DFT results

Q: What does r2SCAN on HSE06 geometries give for the gallium-nitrogen pair (Ga_Hf–N_O) in HfZrO₄ (space group Pc, monoclinic) (polar orthorhombic phase, Hf and Zr in alternate (001) planes, charge +1, spin 1/2, on the O site with 2 Hf and 1 Zr at a mean 2.11 Å, about C1 symmetry, nucleus: Ga with 4 O at 1.86 to 2.15 Å and 1 N at 1.92 Å, part of the defect, 1.92 Å from the atom with the most spin)?
A: The quadrupole coupling eQVzz/h of ⁶⁹Ga is -42.6 MHz and the net spin on the atom (in its Voronoi cell) is -0.007 electrons.